Simulation summary

Tl2CuAuI6 (I4/mmm) by MS2 → theoretical lowest direct band-gap energy E_dir 0.732 eV
Ba3As2P (P-62m) by AM05 → theoretical lowest direct band-gap energy E_dir 0.463 eV
Y2CaO4 (Fd-3m, cubic) by CAM-B3LYP → cell volume per atom 16 Å^3/atom
Zr6C (P-31m, trigonal) by r²SCAN → formation energy per atom -0.3 eV per atom
ZnSnSSe (P3m1, trigonal) by rev-vdW-DF2 → cell volume per atom 26 Å^3/atom
Be2Cd3Se5 (Imm2, orthorhombic) by GGA-PBEsol → cell volume per atom 23 Å^3/atom
Ni7Ti2 (C2/m, monoclinic) by MACE-MPA-0 (machine-learned potential) → cell volume per atom 12 Å^3/atom
LuGe3 (Cmcm, orthorhombic) by r2SCAN+SOC → formation energy per atom -0.4 eV per atom